DFT results

compound	case	functional	remark	result
amorphous oxide of Ga and Zn in the atomic ratio 5:1	O atom (bonded to 1 Ga and 2 Zn; 2.73 Å from the defect) at interstitial H (charge -1; as H on metal; nearest metals Ga at 1.6 Å, Zn at 2.0 Å, Ga at 3.1 Å, Zn at 3.1 Å and Zn at 3.2 Å)	LAK on r2SCAN geometries	such values missed their lab check; a learned potential made the glass; usually not the lowest form at this charge; includes a lasting rearrangement of the glass	quadrupole coupling C_Q of ¹⁷O 5.19 MHz
amorphous Ga-Zn oxide (Ga:Zn = 2:1)	O atom (bonded to 2 Ga and 2 Zn; 2.44 Å from the defect) at interstitial H (charge -1; as H on metal; nearest metals Ga at 1.7 Å, Zn at 1.8 Å, Ga at 2.2 Å, Zn at 3.0 Å and Ga at 3.1 Å)	HSE06 on r2SCAN geometries	such values missed their lab check; a learned potential made the glass; usually not the lowest form at this charge	quadrupole coupling C_Q of ¹⁷O -3.56 MHz
amorphous In-Ga oxide (In:Ga = 1:5)	O atom (neighbours Ga at 1.90 Å (which has 4 O), Ga at 1.98 Å (4 O), Ga at 2.01 Å (4 O); 1.87 Å from the defect) at an O vacancy (charge +2; the missing O was bonded to 3 Ga; nearest metals Ga at 1.8 Å, Ga at 1.9 Å, Ga at 3.3 Å, Ga at 3.5 Å and Ga at 3.6 Å)	LAK on r2SCAN geometries	such values missed their lab check; a learned potential made the glass; includes a lasting rearrangement of the glass	quadrupole coupling C_Q of ¹⁷O 7.16 MHz; field-gradient asymmetry η 0.36
amorphous mixed oxide of indium, gallium and zinc in the atomic proportions 3:2:1	O atom (bonded to 3 In and 1 Ga; 2.83 Å from the defect) at interstitial H (charge -1; as a hydroxyl; nearest metals In at 2.6 Å, In at 2.6 Å, Ga at 2.7 Å, In at 2.7 Å and Ga at 3.0 Å)	HSE06 on r2SCAN geometries	such values missed their lab check; a learned potential made the glass; it may ionize in a larger cell; metals trap two of the electrons, and in HSE06 such forms are almost never as stable as charge +1	quadrupole coupling C_Q of ¹⁷O 2.05 MHz
InGaZnO4 (amorphous, low density, 5.24 g/cm³)	O atom (bonded to 2 Ga and 1 Zn; 3.43 Å from the defect) at an O vacancy (charge +2; the missing O was bonded to 1 In and 2 Ga; nearest metals Ga at 2.0 Å, In at 2.6 Å, Zn at 2.8 Å, Ga at 2.8 Å and Ga at 3.2 Å)	r2SCAN	such values missed their lab check; a learned potential made the glass; includes a lasting rearrangement of the glass	quadrupole coupling C_Q of ¹⁷O 4.89 MHz; field-gradient asymmetry η 0.55
amorphous mixed oxide of indium, gallium and zinc in the atomic proportions 1:3:6	O atom (of a hydroxyl; neighbours Ga at 1.92 Å (which has 3 O), Zn at 2.09 Å (4 O), Zn at 2.11 Å (4 O); H at 0.984 Å; 0.98 Å from the defect) at an O vacancy holding two H (charge +2; as one H on metal and a hydroxyl; the missing O was bonded to 1 Ga and 3 Zn; nearest metals Ga at 1.6 Å, Zn at 2.1 Å, Zn at 2.1 Å, Zn at 2.6 Å and In at 3.4 Å)	LAK on r2SCAN geometries	such values missed their lab check; a learned potential made the glass	quadrupole coupling C_Q of ¹⁷O -5.32 MHz; field-gradient asymmetry η 0.45
amorphous oxide of In and Ga in the atomic ratio 2:1	O atom (bonded to 1 In and 2 Ga at 1.86 to 2.01 Å), pristine, quenched model 6	LAK on r2SCAN geometries	such values missed their lab check; a learned potential made the glass	quadrupole coupling C_Q of ¹⁷O 4.18 MHz
amorphous oxide of In and Zn in the atomic ratio 2:1	O atom (bonded to 3 In and 1 Zn at 2.07 to 2.32 Å), pristine, quenched model 7	r2SCAN with semicore states	such values missed their lab check; a learned potential made the glass	quadrupole coupling C_Q of ¹⁷O -3.83 MHz
amorphous oxide of Ga and Zn in the atomic ratio 1:5	O atom (bonded to 1 Ga and 3 Zn; 2.92 Å from the defect) at interstitial H (charge +1; as a hydroxyl; nearest metals Ga at 2.4 Å, Zn at 2.4 Å, Zn at 2.5 Å, Ga at 2.6 Å and Zn at 2.7 Å)	LAK on r2SCAN geometries	such values missed their lab check; a learned potential made the glass	quadrupole coupling C_Q of ¹⁷O -2.07 MHz
amorphous mixed oxide of indium, gallium and zinc in the atomic proportions 2:3:1	O atom (bonded to 2 In and 2 Ga; 3.01 Å from the defect) at interstitial H (charge -1; as a hydroxyl; nearest metals Ga at 2.4 Å, Ga at 2.5 Å, In at 2.6 Å, Ga at 2.7 Å and In at 2.9 Å)	HSE06 on r2SCAN geometries	such values missed their lab check; a learned potential made the glass; it may ionize in a larger cell; metals trap two of the electrons, and in HSE06 such forms are almost never as stable as charge +1	quadrupole coupling C_Q of ¹⁷O 3.35 MHz
amorphous oxide of Ga and Zn in the atomic ratio 1:2	O atom (bonded to 1 Ga and 3 Zn; 3.28 Å from the defect) at an O vacancy (charge +2; the missing O was bonded to 1 Ga and 3 Zn; nearest metals Ga at 2.1 Å, Zn at 2.3 Å, Zn at 2.4 Å, Zn at 2.5 Å and Zn at 3.2 Å)	HSE06 on r2SCAN geometries	such values missed their lab check; a learned potential made the glass	quadrupole coupling C_Q of ¹⁷O -3.81 MHz
amorphous mixed oxide of indium, gallium and zinc in the atomic proportions 1:4:1	O atom (bonded to 2 Ga and 1 Zn; 2.54 Å from the defect) at an O vacancy holding one H (charge +1; as H on metal; the missing O was bonded to 3 Ga and 1 Zn; nearest metals Ga at 1.8 Å, Ga at 2.0 Å, Ga at 2.4 Å, Zn at 2.6 Å and Ga at 3.6 Å)	r2SCAN	such values missed their lab check; a learned potential made the glass	quadrupole coupling C_Q of ¹⁷O 6.05 MHz; field-gradient asymmetry η 0.55